First-principles data

| Formula | Space group | Theory | Result |
|---|---|---|---|
| AuCaOF | R3m | HSE06 | calculated band gap 3.5 eV |
| Zr3PbO2 | P6_3/mmc | r2SCAN+rVV10 | mean atomic volume 19 Å^3/atom |